## PdPtGe (P4/nmm, No. 129), (1 0 0) surface plane, 7.7 Å film
MS-B86bl results
average DOS within approximately ±0.2 eV of the Fermi level: 0.432 states/eV per atom

## ZrPd₂Au (I4/mmm, No. 139), (1 0 0) surface plane, 4.0 Å film
PBEsol results
average DOS within approximately ±0.2 eV of the Fermi level: 1.120 states/eV per atom

## Ba₄IrCuZn₂ (P6̄m2, No. 187), (112̄0) surface plane, 8.9 Å film
PBEsol results
average DOS within approximately ±0.2 eV of the Fermi level: 0.861 states/eV per atom

## Ni₅Cu₆ (C2/m, No. 12), (1 0 0) surface plane, 12.2 Å film
WC results
average DOS within approximately ±0.2 eV of the Fermi level: 1.320 states/eV per atom

## ZrAl₂Si (I4/mmm, No. 139), (1 0 0) surface plane, 7.7 Å film
r2SCAN+rVV10 results
average DOS within approximately ±0.2 eV of the Fermi level: 0.380 states/eV per atom

## VMoSi (P6̄2m, No. 189), (101̄0) surface plane, 5.7 Å film
HSE06 results
average DOS within approximately ±0.2 eV of the Fermi level: 0.616 states/eV per atom

## LaZn3Si (I4mm), (100) surface, 6.2 Å film
vdW-DF2 results
average DOS within approximately ±0.2 eV of the Fermi level: 0.505 states/eV per atom

## MoMn2Al (Fm-3m), (110) surface, 4.1 Å film
PBEsol results
remark: doubtful
average DOS within approximately ±0.2 eV of the Fermi level: 1.020 states/eV per atom
spin polarisation in the vicinity of the Fermi level: 3.84 %
max. atomic spin moment m_s: 1.855 μB

## UVC2 (Pnma), (100) surface, 5.5 Å film
PBEsol results
average DOS within approximately ±0.2 eV of the Fermi level: 1.235 states/eV per atom
spin polarisation in the vicinity of the Fermi level: 19.37 %

## Ca3Ag2Ge4 (C2/m), (010) surface, 4.4 Å film
LDA results
average DOS within approximately ±0.2 eV of the Fermi level: 0.568 states/eV per atom

## LaPd4In2 (I4/mmm)
HSE06 results
average DOS within approximately ±0.2 eV of the Fermi level: 0.365 states/eV per atom

## Ta₄W₃ (Cm, No. 8)
HSE06 results
average DOS within approximately ±0.2 eV of the Fermi level: 0.626 states/eV per atom

## IrCo₂Al₄ (R3̄m, No. 166), (0001) surface plane, 6.5 Å film
PBEsol results
average DOS within approximately ±0.2 eV of the Fermi level: 0.618 states/eV per atom

## Mg₃La₄Co₂ (P2/m, No. 10), (1 1 0) surface plane, 13.2 Å film
HSE03 results
average DOS within approximately ±0.2 eV of the Fermi level: 0.689 states/eV per atom

## In₅Sn (R32, No. 155), (101̄0) surface plane, 9.9 Å film
r2SCAN results
remark: doubtful
average DOS within approximately ±0.2 eV of the Fermi level: 0.372 states/eV per atom

## Cr₅Mn (C2/m, No. 12)
GAM results
average DOS within approximately ±0.2 eV of the Fermi level: 1.018 states/eV per atom